| Crystal | Symmetry | Case | Theory | Remark | Result | measured |
|---|---|---|---|---|---|---|
| Sr2Cu4ZnSi3 | P-4m2 | neutral Sr interstitial, 30-atom cell, from the pure elements | SevenNet-l3i5 (machine-learned potential) | - | defect formation energy 3.49 eV | - |
| RbSnCl3 | P21/m | - | r2SCAN+D3(BJ)-ATM | - | mean electron mass 2.70 m_e | - |
| Mg2Pb5S4Se3 | R3m | - | DFT-HSE06 | - | lattice constant a 4.119 Å; lattice constant c 71.89 Å | - |
| weberite (Na2MgAlF7) | - | O_F defect (next to 1 Al), 1-in-28 replacement | vdW-DF-cx | - | net spin moment of the cell 1 μB; largest spin moment on one atom 0.931 μB | - |
| Cs2Hg2Br2I3Cl | Pm | - | DFT-PBEsol | - | energy of formation -1.09 eV/atom | - |
| Cu2SnCl6 | - | neutral V_Cu defect in a sheet, cell size N_atoms = 36 | vdW-DF2 | - | net spin moment of the cell 1 μB; largest spin moment on one atom 0.193 μB | - |
| TaCrGe | - | (10-10) film, about 12 Å thick (on the ordered crystal's own axes) | DFT-HSE06 | - | calculated band gap 0.00 eV | - |
| La2SnSe5(100) slab | Pbam | 12.1-Å-thick slab | DFT (LDA) | - | calculated band gap 0.00 eV | bulk La2SnSe5 (phase not stated): optical gap 1.65 eV |
| Ba2As | Fm-3m | (110) surface, 13.6 Å film | DFT-HSE06 | doubtful: it includes the strain energy of another functional's geometry | surface energy 0.45 J/m2 | - |
| CaMgGa2 | P4/mmm | Al_Mg defect, 1-in-8 replacement | vdW-DF-cx | - | density of states within about 0.4 eV of the Fermi level 0.344 states/eV per atom | - |
| SiBiTe3 | - | Ge_Bi defect in a sheet, 1-in-6 replacement | DFT (LDA) | doubtful | work function 5.36 eV | - |
| Sc3InS | Pm-3m | - | DFT-r2SCAN | - | lattice constant a 4.805 Å | - |